Computed values

second transition state in the aqueous cleavage of the Si-Cl bond of Si(SiH3)3-Cl (a cluster model of silicon after a halogen's etch) by acid hydrolysis with H3O⁺, 4 further explicit waters, etchant at 1 mol/L, associative path; at this point: Si-Cl breaks and 2 H transfers
functional: B3LYP-D4/C-PCM
Si-Cl distance (bond to the leaving group): 2.847 Å
magnitude of the imaginary frequency: 387 cm-1